Computed values

crystal; symmetry; case; theory; mean distance to the nearest neighbour [Å]; distance between the film's outermost nuclei [Å]; shortest distance between two atoms [Å]
trigonal silver aluminum telluride; P3m1; (11-20)-oriented surface, 8.8 Å slab; PBEsol; 2.626; 8.083; 2.513